{"formula": "gaseous SiH3(SH)⁻", "case": "doublet, anion of: (sulfanyl)silane", "xc": "ωB97X-D3(BJ)", "remark": "the ion is at best metastable", "Hirshfeld partial charge on silicon [e]": -0.11, "least positive Hirshfeld partial charge on a single terminal hydrogen at the silicon center [e]": -0.17, "max. Hirshfeld charge per terminal H on central Si [e]": -0.13, "net charge on the sulfhydryl group from Hirshfeld population analysis [e]": -0.46, "Hirshfeld spin population ρ_spin(Si)": 0.58, "minimum Hirshfeld spin population ρs among H atoms bonded only to the central Si": 0.01}
{"formula": "gaseous SiH2Me", "case": "name: dihydrido(methyl)silicon", "xc": "ωB97X-D3(BJ)", "Hirshfeld partial charge on silicon [e]": 0.22, "Hirshfeld charge q per single-atom H ligand on the central Si [e]": -0.07, "methyl ligand charge (Hirshfeld) [e]": -0.07, "Hirshfeld spin population ρ_spin(Si)": 0.82, "Hirshfeld spin population per terminal H on the central Si": 0.05, "integrated Hirshfeld spin density on the methyl group": 0.09}